| Crystal | Space group | Case | observed | Theory | Remark | Result |
|---|---|---|---|---|---|---|
| Ti4C3N | Pm-3m | +3% uniaxial strain along [001] | - | DFT (LDA) | - | density of states within about 0.2 eV of the Fermi level 0.221 states/eV per atom; energy relative to the unstrained cell 13.51 meV/atom; uniaxial stress, positive in tension 14.53 GPa |
| Ru2Cl3Br3 | Amm2 | +1.6% biaxial strain in the (001) plane | - | rVV10 | - | density of states within about 0.2 eV of the Fermi level 0.777 states/eV per atom; energy relative to the unstrained cell 2.494 meV/atom; mean in-plane stress, positive in tension 0.882 GPa |
| TaSi2C3 | P3m1 | +1% biaxial strain in the (0001) plane, other dimensions held | - | DFT (LDA) | - | density of states within about 0.2 eV of the Fermi level 0.401 states/eV per atom |
| Ru | Fm-3m | - | Ru (hcp, P63/mmc): shear modulus 173 GPa, Young's modulus 432 GPa | RPBE | - | density of states within about 0.2 eV of the Fermi level 1.136 states/eV per atom; mean Fermi velocity 6.551 10⁵ m/s; shear modulus (Hill average) 182.6 GPa; Young's modulus (Hill average) 452.5 GPa; elastic constant C11 452.2 GPa; elastic constant C12 207.0 GPa |
| MnCoPd | I4mm | - | - | DFT-PBEsol | doubtful | density of states within about 0.2 eV of the Fermi level 1.236 states/eV per atom; spin polarisation near the Fermi level 15.43 % |
| AuCuGe2 | P-3m1 | +2% biaxial strain in the (10-10) plane, other dimensions held | - | DFT-PBE | - | density of states within about 0.2 eV of the Fermi level 0.377 states/eV per atom; mean Fermi velocity 9.579 10⁵ m/s; energy relative to the unstrained cell 7.997 meV/atom; mean in-plane stress, positive in tension 3.633 GPa |
| CuPt-ordered Ga2AsSb | R3m | - | - | DFT (LDA) | doubtful | density of states within about 0.2 eV of the Fermi level 0.030 states/eV per atom |
| In2Ag3Ge2 | C2/m | - | - | DFT-PBE | - | density of states within about 0.2 eV of the Fermi level 0.394 states/eV per atom |
| CoNiGeSi | Pmn2_1 | -3.6% biaxial strain in the (001) plane | - | DFT (LDA) | - | density of states within about 0.2 eV of the Fermi level 0.368 states/eV per atom; energy relative to the unstrained cell 33.37 meV/atom; mean in-plane stress, positive in tension -12.77 GPa |
| TaNiSi | F-43m | - | - | DFT-PBEsol | - | density of states within about 0.2 eV of the Fermi level 0.718 states/eV per atom; mean Fermi velocity 3.861 10⁵ m/s; shear modulus (Hill average) 78.91 GPa; Young's modulus (Hill average) 209.5 GPa; elastic constant C11 304.7 GPa; elastic constant C12 151.8 GPa |
| CSi7 | Amm2 | -0.5% uniaxial strain along [010] | - | GFN1-xTB (tight binding) | - | density of states within about 0.2 eV of the Fermi level 0.127 states/eV per atom; energy relative to the unstrained cell 0.209 meV/atom; uniaxial stress, positive in tension -0.725 GPa |
| Al2SbBr | P-6m2 | - | - | r2SCAN+rVV10 | - | density of states within about 0.2 eV of the Fermi level 0.208 states/eV per atom |
| Pt2InBi | Pmn2_1 | - | - | rev-vdW-DF2 | - | density of states within about 0.2 eV of the Fermi level 0.547 states/eV per atom |
| ordered Sn0.3Ge0.3Si0.4 | Imm2 | +0.75% uniaxial strain along [010] | - | r2SCAN+rVV10 | doubtful | density of states within about 0.2 eV of the Fermi level 0.071 states/eV per atom |
| Al2Co | P-3m1 | - | - | DFT-PBE | - | density of states within about 0.2 eV of the Fermi level 0.395 states/eV per atom; mean Fermi velocity 5.427 10⁵ m/s |
| B2 RuAl | - | - | - | LAK | - | density of states within about 0.2 eV of the Fermi level 0.779 states/eV per atom; mean Fermi velocity 5.678 10⁵ m/s |